| formula | symmetry | method | remark | alloy formation enthalpy from the I222 parent compounds CaAg2GeS4 and CaAu2GeS4 [meV atom⁻¹] |
|---|---|---|---|---|
| AgAuCaGeS4 | C2, no. 5 | BLYP | doubtful: it includes the strain energy of another functional's geometry | 3.040 |